Simulation summary

dried amorphous SiO₂ surface with strained, exposed Si and a free OH density of 1.4 nm⁻², C atom (bonded to 3 H and O; one of 3 alike) of intact adsorbed Si(nPr)(OMe)3, coverage 0.69 × 10¹⁴ cm⁻²
functional: r2SCAN+rVV10
remark: one small patch, and a learned potential made the glass; the surface is metastable, as it has a lower form
C-H bond distance: 1.09 Å
C-O bond distance: 1.44 Å
z coordinate relative to the highest non-hydrogen atom of the slab without adsorbate: 0.9 Å

low-density non-crystalline InGaZnO₄ (mass density 5.24 g/cm³), O atom (bonded to 2 In and 1 Zn; 3.77 Å from the defect) at interstitial H (charge -1; as H on metal; nearest metals Ga at 1.5 Å, Ga at 2.8 Å, Zn at 3.0 Å, Ga at 3.1 Å and Zn at 3.7 Å)
functional: LAK on r2SCAN geometries
remark: such values missed their lab check; a learned potential made the glass; usually not the lowest form at this charge
¹⁷O C_Q: 2.89 MHz